First-principles data

Q: What does r2SCAN+rVV10 give for KC8Cl (space group P3m1)?
A: The density is 1.98 g/cm³, the energy above competing phases is 69 meV/atom, the cohesive energy is 6.78 eV/atom and the states at Fermi level is 0.00 per eV per atom.

Task: estimate the DFT-r2SCAN result for rhombohedral LuMgGaO4 (space group #160).
Answer: density 6.63 g/cm³, energy above competing phases 37 meV/atom and cohesive energy 5.85 eV/atom

Q: What does DFT-PBE give for K3CrO4 (space group I-42m)?
A: The largest atomic moment is 0.71 μB, the magnetisation is 0.08 T, the size of the spin polarisation at Fermi level is 100 % and the lead of parallel spins over the best other order is 2 meV per magnetic atom.

Q: What does G0W0 with spin-orbit coupling give for tetragonal tantalum borate (space group #88)?
A: The theoretical band gap is 4.9 eV.